Calculated properties

Q: What does DFT-r2SCAN give for Zn₃BeO₄ in Pmn2₁ (300 K)?
A: The frequency below which heat is carried (50%) is 69 cm-1 and the frequency below which heat is carried (90%) is 143 cm-1.

Q: What does DFT-r2SCAN give for Rb₂Cu₂TiS₄ in P4₂/mcm (300 K)?
A: The frequency below which heat is carried (50%) is 44 cm-1 and the frequency below which heat is carried (90%) is 116 cm-1.

Q: What does DFT-r2SCAN give for CaCuMg₃₀O₃₂ in P4/mmm (600 K)?
A: The frequency below which heat is carried (50%) is 70 cm-1 and the frequency below which heat is carried (90%) is 283 cm-1.

Q: What does DFT-r2SCAN give for LaPtO₃ in Pbcm (300 K)?
A: The frequency below which heat is carried (50%) is 51 cm-1 and the frequency below which heat is carried (90%) is 156 cm-1.

Task: estimate the DFT-r2SCAN result for ScNbO₄ in C2/m (300 K).
Answer: frequency below which heat is carried (50%) 75 cm-1 and frequency below which heat is carried (90%) 283 cm-1

Q: What does DFT-r2SCAN give for ZnGaAlSe₄ in I4̄ (300 K)?
A: The frequency below which heat is carried (50%) is 44 cm-1 and the frequency below which heat is carried (90%) is 85 cm-1.

Task: estimate the DFT-r2SCAN result for double perovskite Ca₃WO₆ (300 K).
Answer: frequency below which heat is carried (50%) 57 cm-1 and frequency below which heat is carried (90%) 259 cm-1

Task: estimate the r2SCAN+rVV10 result for 1T-SnSe₂ in P3̄m1 (600 K).
Answer: frequency below which heat is carried (50%) 54 cm-1 and frequency below which heat is carried (90%) 118 cm-1

Q: What does DFT-r2SCAN give for Ca₂PtRhO₆ in C2/m (600 K)?
A: The frequency below which heat is carried (50%) is 104 cm-1 and the frequency below which heat is carried (90%) is 279 cm-1.

Q: What does DFT-r2SCAN give for Mg₆Sn₂Si in Immm (300 K)?
A: The frequency below which heat is carried (50%) is 53 cm-1 and the frequency below which heat is carried (90%) is 178 cm-1.

Task: estimate the r2SCAN+U result for Zn₂Mn₂Nb₂O₉ in P3̄c1 (300 K).
Answer: frequency below which heat is carried (50%) 61 cm-1 and frequency below which heat is carried (90%) 276 cm-1

Q: What does r2SCAN+rVV10 give for VSb2Se4 in C2/m (at 600 K)?
A: The frequency below which heat is carried (50%) is 34 cm-1 and the frequency below which heat is carried (90%) is 93 cm-1.